Relaxed structures from a DFT study of the aqueous cleavage of the Si-O bond of SiF3-OGa(OH)2(H2O) (a cluster model of a silicate of Ga) by HF2⁻; 3 further explicit waters

They can include metastable forms and fragments. Learned potentials proposed many of the starting structures.

The reactants' complex (5 F, 1 Ga, 11 H, 7 O and 1 Si atoms, charge -1, singlet), relaxed in B3LYP-D4 in a continuum of water:
25
pbc="F F F"
O -1.879 -1.41 -1.005
Ga -0.236 -0.621 -0.807
O 0.873 -0.692 -2.28
O 0.736 -1.322 0.668
O -0.615 1.145 -0.347
Si -0.184 2.288 0.625
F -1.238 3.485 0.643
F -0.035 1.843 2.152
F 1.212 2.971 0.265
F 2.83 -0.251 0.977
F -0.009 -0.093 -4.432
O 3.099 0.662 -1.455
O -3.131 -1.173 1.389
O -0.813 -1.057 2.813
H -1.825 -2.329 -1.309
H 1.711 -0.196 -2.088
H 0.201 -1.263 1.516
H 1.715 -0.833 0.837
H 0.367 -0.336 -3.507
H 2.899 1.61 -1.435
H 3.045 0.367 -0.505
H -3.621 -0.337 1.365
H -2.737 -1.267 0.481
H -0.668 -0.134 3.076
H -1.698 -1.056 2.364

The products' complex (5 F, 1 Ga, 11 H, 7 O and 1 Si atoms, charge -1, singlet), relaxed in B3LYP-D4 in a continuum of water:
25
pbc="F F F"
O -0.585 -2.317 -1.547
Ga -0.794 -0.545 -1.163
O -2.281 0.299 -1.823
O -0.86 -0.384 0.785
O 0.701 0.51 -1.619
Si 2.697 -1.827 0.874
F 1.623 -2.921 0.153
F 2.942 -1.134 -0.597
F 3.656 -3.075 1.303
F 0.883 2.633 -0.587
F 3.794 -0.748 1.563
O 1.45 -1.277 1.842
O -3.25 2.327 -0.313
O -1.041 2.143 1.287
H 0.166 -2.668 -1.035
H -2.975 -0.329 -2.075
H -0.927 0.599 1.065
H -0.044 -0.753 1.224
H 0.811 1.668 -1.06
H 1.534 0.029 -1.469
H 1.716 -0.588 2.472
H -4.055 2.019 0.13
H -2.958 1.564 -0.88
H -0.328 2.458 0.688
H -1.876 2.314 0.783

An intermediate (5 F, 1 Ga, 11 H, 7 O and 1 Si atoms, charge -1, singlet), relaxed in B3LYP-D4 in a continuum of water:
25
pbc="F F F"
O 2.544 -2.109 -0.509
Ga 1.431 -0.667 -0.465
O 2.258 0.977 -0.476
O 0.379 -0.656 -2.127
O 0.212 -0.594 0.956
Si -1.128 -1.814 1.181
F -2.169 -0.803 0.244
F -1.606 -0.992 2.577
F -2.369 -2.95 1.317
F -0.082 -2.798 2.084
F -0.55 -2.539 -0.262
O -0.121 1.82 2.017
O 0.286 2.786 -0.497
O -1.483 1.013 -1.636
H 2.046 -2.932 -0.391
H 2.958 1.037 -1.144
H -0.387 0.034 -2.04
H -0.058 -1.519 -2.244
H 0.074 0.298 1.388
H -0.056 2.343 1.182
H -1.032 1.94 2.326
H 1.103 2.22 -0.575
H 0.53 3.677 -0.79
H -0.957 1.745 -1.235
H -1.821 0.484 -0.88

An intermediate (5 F, 1 Ga, 11 H, 7 O and 1 Si atoms, charge -1, singlet), relaxed in B3LYP-D4 in a continuum of water:
25
pbc="F F F"
O 0.008 -1.052 -2.798
Ga 0.626 -1.16 -1.076
O 2.424 -0.749 -1.009
O 0.337 -2.618 -0.004
O -0.357 0.293 -0.075
Si -2.479 -0.035 0.229
F -4.087 -0.31 0.466
F -1.935 -1.287 1.21
F -2.662 1.258 -0.822
F -2.281 1.032 1.496
F -2.32 -1.055 -1.097
O -0.159 2.509 -1.378
O 3.24 -0.195 1.47
O 0.784 0.609 2.148
H -0.962 -1.088 -2.779
H 3 -0.422 0.527
H -0.478 -2.479 0.506
H 0.093 0.429 0.866
H 2.685 -0.097 -1.677
H -1.104 2.729 -1.451
H 0.231 3.235 -0.864
H 3.521 -1.032 1.87
H 1.716 0.282 1.998
H -0.239 1.184 -0.566
H 0.398 0.018 2.813

An intermediate (5 F, 1 Ga, 11 H, 7 O and 1 Si atoms, charge -1, singlet), relaxed in B3LYP-D4 in a continuum of water:
25
pbc="F F F"
O 2.227 0.667 2.556
Ga 1.195 0.849 1.068
O 0.073 2.294 0.805
O 2.3 0.901 -0.518
O 0.154 -0.699 0.798
Si -1.599 -0.842 1.264
F -1.241 0.214 2.533
F -3.228 -0.862 1.674
F -1.878 -1.743 -0.126
F 1.192 0.139 -2.512
F -1.274 -2.208 2.186
O -1.934 0.707 0.226
O 1.077 -2.155 -1.216
O -1.397 0.574 -2.337
H 2.738 1.469 2.743
H -0.01 2.848 1.596
H 1.825 0.58 -1.424
H 3.141 0.42 -0.437
H 0.401 -2.749 -1.576
H -1.785 0.587 -0.766
H -1.311 1.456 0.478
H 0.465 -1.301 0.058
H 1.118 -1.39 -1.844
H -1.828 -0.158 -2.803
H -0.421 0.402 -2.425

An intermediate (5 F, 1 Ga, 11 H, 7 O and 1 Si atoms, charge -1, singlet), relaxed in B3LYP-D4 in a continuum of water:
25
pbc="F F F"
O 1.66 1.9 2.403
Ga 1.109 1.211 0.802
O 0.101 2.258 -0.36
O 2.709 0.746 -0.092
O 0.056 -0.376 0.971
Si -1.688 -0.177 1.452
F -1.224 1.36 2.011
F -3.296 0.119 1.824
F -2.051 -1.632 0.709
F 2.77 -0.857 -1.806
F -1.395 -0.89 2.941
O -1.981 0.674 -0.221
O -1.691 -0.969 -2.27
O 0.536 -2.042 -1.085
H 0.896 2.069 2.975
H 0.525 2.355 -1.226
H 2.75 -0.091 -0.986
H 3.46 0.609 0.508
H -0.868 -1.42 -1.962
H -1.94 0.051 -1.012
H -1.271 1.371 -0.396
H 0.228 -1.06 0.267
H 1.407 -1.714 -1.424
H 0.637 -2.996 -0.944
H -1.44 -0.498 -3.079

An intermediate (5 F, 1 Ga, 11 H, 7 O and 1 Si atoms, charge -1, singlet), relaxed in B3LYP-D4 in a continuum of water:
25
pbc="F F F"
O -1.024 1.287 0.576
Ga 0.508 0.594 -0.177
O 0.71 1.362 -1.868
O 0.201 -1.264 -0.64
O 2.071 0.691 0.751
Si 2.367 0.393 2.323
F 2.062 1.516 3.479
F 2.904 -1.077 2.82
F 3.968 0.931 2.234
F 0.742 -0.208 2.603
F -1.151 2.253 -3.062
O -2.926 0.962 -1.344
O -2.039 -1.527 -1.922
O 0.093 -2.627 1.601
H -1.143 0.952 1.479
H 1.484 1.942 -1.937
H 0.165 -1.871 0.165
H -0.659 -1.408 -1.167
H -0.324 1.878 -2.537
H -2.335 1.083 -0.557
H -2.474 1.486 -2.037
H -1.914 -1.597 -2.881
H -2.44 -0.626 -1.771
H 0.802 -3.276 1.728
H 0.352 -1.85 2.142

An intermediate (5 F, 1 Ga, 11 H, 7 O and 1 Si atoms, charge -1, singlet), relaxed in B3LYP-D4 in a continuum of water:
25
pbc="F F F"
O 0.151 0.31 3.315
Ga 0.176 0.68 1.526
O -1.421 1.606 1.17
O 1.501 1.699 0.747
O 0.01 -0.958 0.496
Si 1.271 -2.062 0.313
F 1.377 -3.424 1.2
F 0.421 -2.877 -0.874
F 2.103 -1.219 1.523
F 2.48 -1.745 -0.739
F -3.455 0.467 0.795
O 1.673 1.025 -1.87
O -0.917 0.793 -2.716
O -2.004 -0.975 -0.988
H 0.856 -0.311 3.55
H -2.532 0.993 0.981
H 1.647 1.288 -0.911
H 2.363 1.557 1.166
H -1.315 2.268 0.47
H 2.098 0.152 -1.871
H 0.021 0.889 -2.407
H -1.297 1.682 -2.647
H -1.701 -0.308 -1.662
H -0.837 -1.022 -0.131
H -2.672 -0.509 -0.438
